Calculated properties

formula, space group, case, theory, remark, result
"amorphous multicomponent oxide with In, Ga and Zn cations in a mole ratio of 2:1:1", -, "O atom (bonded to 2 In and 1 Zn; 2.67 Å from the defect) at an O vacancy with one H 2.3 Å away (charge -1; as H on metal; the missing O was bonded to 1 In, 1 Ga and 1 Zn; the metals nearest to the vacant site are Ga at 1.6 Å, In at 1.8 Å, Zn at 2.6 Å, Zn at 2.9 Å and Ga at 3.4 Å)", r²SCAN, "not checked against measurements; a learned potential made the glass; metals trap two of the electrons, and in HSE06 such forms are almost never as stable as charge +1; without the cell's charged background, about 0.2 eV higher per unit of positive charge; with the core hole its sign may differ", initial-state O 1s binding-energy shift (relative to its element's mean in the defect-free film) -0.35 eV; initial-state O 1s binding-energy shift (relative to the same atom without the defect) -0.20 eV
a-In-Ga-Zn-O (In:Ga:Zn = 2:1:2) containing an O_i defect, -, "at a site where it rests at charge 0 as a peroxide ion, with O bonded to Zn at 2.10 Å, In at 2.20 Å, In at 2.23 Å, and O bonded to In at 2.30 Å, In at 2.41 Å, In at 2.44 Å", HSE06, "a learned potential made the glass; not checked against measurements, and a related check on crystals missed; one site in one model", transition level above valence band (0/-2) 1.49 eV
diffusion of the pair of substitutional Cl and a vacancy on Co sites in bulk CoSi2, -, -, PBEsol, the same calculation in r2SCAN missed its lab check; a path might leave an antisite behind, migration barrier 2.62 eV
beta-Ga2O3 (C2/m) containing 3.2×10²¹ arsenic atoms per cubic centimeter in place of 8.33% of its gallium atoms, -, "uncharged dopants in a regular array, each next to 6 oxygen atoms, r2SCAN lattice as before doping, mirror-only site symmetry, SOC ignored", TASK on r²SCAN geometries, not checked against measurements, calculated band gap of the undoped host 4.060 eV; calculated gap between the doped cell's filled and empty bands (at the sampled k-points) 2.541 eV
Si2H6 adsorbed on Rh(111) precovered with 1.3 hfac per nm², -, "1.57 nm² cell, hfac: hexafluoroacetylacetonate", r²SCAN+rVV10//rev-vdW-DF2, the same calculation in rev-vdW-DF2 missed its lab check on clean surfaces; it may split as it lands; the slab's lower magnetic state isn't used, adsorption energy (negative if bound) -0.26 eV
antiferrodistortive SrTiO3, -, "osmium at the titanium position, charge +3, spin 1/2, about C1 symmetry, nucleus: O with 2 Ti at 1.89 to 2.02 Å and 4 Sr at 2.74 to 2.78 Å, 4.35 Å from the atom with the most spin", HSE06, some of the distortion may be the host's own, principal ¹⁷O hyperfine value (smallest in size) 0.05 MHz; principal ¹⁷O hyperfine value (middle in size) 0.05 MHz; principal ¹⁷O hyperfine value (largest in size) -3.64 MHz; core-polarization part of the isotropic ¹⁷O hyperfine coupling 0.96 MHz
"amorphous multicomponent oxide with In, Ga and Zn cations in a mole ratio of 3:1:1", -, "O atom (bonded to 4 In; 3.98 Å from the defect) at an O vacancy (charge 0; the missing O was bonded to 2 In and 2 Zn; nearest metals Zn at 1.6 Å, Zn at 1.8 Å, In at 1.8 Å, In at 2.5 Å and Zn at 3.7 Å)", r²SCAN, not checked against measurements; a learned potential made the glass; with the core hole its sign may differ, initial-state O 1s binding-energy shift (relative to its element's mean in the defect-free film) 0.01 eV; initial-state O 1s binding-energy shift (relative to the same atom without the defect) -0.16 eV
pristine monoclinic HfO2(001), -, "etch step *HfF3 + HF(g) → *HfF3-F + H (on 1 OH), where F is shared with Hf (HF splitting its H-F bond; once the site has reacted with 3 HF), surface area of 1.06 nm² per cell", r²SCAN+rVV10, "the surface is metastable, as it has a lower form", length of the new Hf-F bond in the product 2.12 Å
bare (0001) surface of α-Al2O3, -, "ordered monolayer of the carboxylic acid C7H5F9O2 (R-COOH → RCOO* + H*, R = 1H,1H,2H,2H-perfluorohexyl, H* on a surface anion), 2.04 molecules per square nanometre, with 2 in the computational cell", BEEF-vdW on rev-vdW-DF2 geometries, "this kind of calculation missed its lab check; such changes were mostly too negative; includes a rearrangement of the surface; a surface atom has sunk, which raises the work function, and another form may be as low", "change in work function on coating (the step in the vacuum level, with no band bending) -0.26 eV"
wurtzite BeO, P63mc, interstitial Au, DD-RSH-CAM, this charge state isn't settled, "distance from the Au atom to its nearest neighbour, Be (charge -2) 2.04 Å; distance from the Au atom to its nearest neighbour, Be (charge -3) 2.01 Å; distance from the Au atom to its nearest neighbour, Be (charge -5) 2.02 Å"
Au(111) with no preadsorbed species, -, "band of the Au-Si stretch of Si bonded to Au and three C (mixed with the skeletal bend at Si bonded to Au and three C; one mode per cell) at the reacting site after the step SiMe3(NMe2) → SiMe3* + NMe2*, in-plane cell area of 1.2 nm²", rev-vdW-DF2, not checked against measurements; the real surface's full reconstruction is left out; the product may have lower forms, "infrared intensity (per cell, field normal to the surface) 11 km/mol"
TiN, "Fm-3m, No. 225", "randomly distributed Cu_Ti substitutional defects, 6% of Ti sites, equivalent to 2.9 per 100 total lattice sites", r²SCAN on PBEsol geometries, -, rough share of the projected density of states at the Fermi level (on Ti) 87 %; rough share of the projected density of states at the Fermi level (on N) 11 %; rough share of the projected density of states at the Fermi level (on Cu) 2 %